We ran r2SCAN + spin-orbit coupling on RbGdS2 in R-3m and found that its orbital moments (spins along [0.12 0.23 1], Gd) is 0.018 μB and its orbital moments (spins along a, Gd) is 0.017 μB.
We ran r2SCAN + spin-orbit coupling on Fe₂AgTlCl₈ in R-3 and found that its orbital moments (spins along [0.12 0.18 1], Fe) is 0.027 μB and its orbital moments (spins along [−0.03 1 −0.01], Fe) is 0.030 μB.
We ran r2SCAN + spin-orbit coupling on FeMn₂MgC in P4/mmm and found that its orbital moments (spins along [1 −1 0], Mn) is 0.013 μB, its orbital moments (spins along [1 −1 0], Fe) is 0.044 μB, its orbital moments (spins along [1 −1 0], C) is -0.003 μB, its orbital moments (spins along [0.64 0.64 1], Mn) is 0.011 μB, its orbital moments (spins along [0.64 0.64 1], Fe) is 0.048 μB and its orbital moments (spins along [0.64 0.64 1], C) is -0.002 μB.
When Ga₂FeHf₆ in P-62m is calculated with r2SCAN + spin-orbit coupling, the orbital moments (spins along c, Fe) is 0.040 μB.
When NiCuS₄ in C2/c is calculated with r2SCAN + spin-orbit coupling, the orbital moments (spins along b, Cu) is 0.019 μB, the orbital moments (spins along b, Ni) is 0.014 μB, the orbital moments (spins along [0.09 0 1], Cu) is 0.006 μB and the orbital moments (spins along [0.09 0 1], Ni) is 0.015 μB.
When Ti2CoNiIr2Ga2 in P-4m2 is calculated with r2SCAN + spin-orbit coupling, the orbital moments (spins along c, Co) is 0.031 μB and the orbital moments (spins along a, Co) is 0.033 μB.
We ran r2SCAN + spin-orbit coupling on Sn₂AgCoSc₂ in P3m1 and found that its orbital moments (spins along [−0.39 −0.79 1], Co) is 0.088 μB.
When MoI₃ in P6₃/mcm is calculated with r2SCAN + spin-orbit coupling, the orbital moments (spins along c, Mo) is 0.056 μB and the orbital moments (spins along [1 −1 0], Mo) is 0.042 μB.
When CrTlAsO₆ in C2 is calculated with r2SCAN + spin-orbit coupling, the orbital moments (spins along [0.56 0 1], Cr) is -0.031 μB.
When Fe2Pt8Zn in C2/m is calculated with r2SCAN + spin-orbit coupling, the orbital moments (spins along b, Fe) is 0.059 μB and the orbital moments (spins along [−0.02 0 1], Fe) is 0.070 μB.
When TcTl₂Br₅Cl in I4mm is calculated with r2SCAN + spin-orbit coupling, the orbital moments (spins along c, Tc) is 0.034 μB and the orbital moments (spins along a, Tc) is 0.016 μB.
We ran r2SCAN + spin-orbit coupling on CuFeY₂ in Amm2 and found that its orbital moments (spins along c, Fe) is 0.064 μB and its orbital moments (spins along b, Fe) is 0.050 μB.
When SnFeSbO₆ in P-31c is calculated with r2SCAN + spin-orbit coupling, the orbital moments (spins along c, Fe) is 0.014 μB and the orbital moments (spins along [1 −1 0], Fe) is 0.017 μB.
We ran r2SCAN + spin-orbit coupling on MnCaO₃ in P6₃22 and found that its orbital moments (spins along c, Mn) is -0.011 μB and its orbital moments (spins along a, Mn) is -0.012 μB.
When FeMn₂ in Cmcm is calculated with r2SCAN + spin-orbit coupling, the orbital moments (spins along a, Fe) is 0.049 μB and the orbital moments (spins along b, Fe) is 0.056 μB.
We ran r2SCAN + spin-orbit coupling on MnSiTe₃ in R-3 and found that its orbital moments (spins along c, Mn) is 0.027 μB, its orbital moments (spins along c, Si) is -0.001 μB, its orbital moments (spins along c, Te) is 0.016 μB, its orbital moments (spins along a, Si) is -0.003 μB and its orbital moments (spins along a, Te) is 0.037 μB.